Computed values

With r2SCAN, we obtain for BaSrPdSi3 [Fmmm] an EFG tensor eigenvalue Vzz for Ba of -8.91 ×10²¹ V/m², a ηQ(Ba) of 0.08, an unsigned quadrupole coupling constant (QCC) of Ba of 50.8 MHz, a highest nuclear quadrupole resonance frequency of barium of 25.4 MHz, an EFG tensor eigenvalue Vzz for Sr of -3.19 ×10²¹ V/m² and a ηQ(Sr) of 0.02.

Calculations on TaCu3Po4 [P-43m] with r2SCAN with spin–orbit coupling yield a band gap Eg including spin-orbit coupling (r2SCAN) of 0.71 eV.

With r2SCAN, we obtain for Ga5AuCa2 [Cmcm] an occupation n_5d per Au atom of 9.7, an occupied Au 5d band centre relative to EF of -5.03 eV, an occupation n_4s per Ga atom of 1.2, an occupied Ga 4s band centre relative to EF of -6.48 eV, an occupation n_4p per Ga atom of 2.4 and an occupied Ga 4p band centre relative to EF of -3.42 eV.

Calculations on Fe2P2O7 [C2/m] with HSE06 yield a largest unsigned sphere-projected magnetic moment among iron sites of 3.49 μB.

Calculations on silver hexafluorosilicate [C2/m] with r2SCAN shifted to the HSE06 gap yield an optical absorption edge at 1 μm⁻¹ (direct transitions only) of 5.19 eV, a calculated onset energy in excess of the band gap Eg of 0.63 eV, an optical absorption edge at 10 μm⁻¹ (direct transitions only) of 6.99 eV, an absorption coefficient at 589 nm from direct transitions of 0.00 per μm and a theoretical maximum power conversion efficiency of a 0.5 μm thick solar cell from direct absorption of 0.0 %.

With r2SCAN+U shifted to the HSE06 gap, we obtain for MoGd3O7 [Pnma] a refractive index for 589 nm light polarised parallel to the a-axis of 2.24, a refractive index at 589 nm for light polarized along b of 2.35 and a nc(589 nm) of 2.26.

With r2SCAN+rVV10 shifted to the HSE06 gap, we obtain for Cd2Zn2TeSe3 [C2] an index of refraction at 12° to the a-axis for a wavelength of 589 nm of 2.82, a refractive index at 589 nm for light polarized along b of 2.83 and a n (λ = 589 nm, E at 15° to c) of 2.84.

With r2SCAN, we obtain for In5ZrY4 [P4/mmm] an electronic density of states at the Fermi level N(EF) of 0.61 per eV per atom.